DFT results

SnSrP(100) surface [#129] (4.3 Å thick film) was studied in PBEsol, where its work function equals 3.42 eV. A 2D form of CoSBr [#59] (number of layers: 1) was studied in WC+SOC, where its work function equals 5.66 eV. Within PBEsol, NiAgBaP₂(100) surface [#119] (6.2 Å thick film) is found to have a work function of 3.30 eV. The (001) surface of GaBi [P4/nmm] (18.8 Å film) was studied in LDA, where its work function equals 4.61 eV.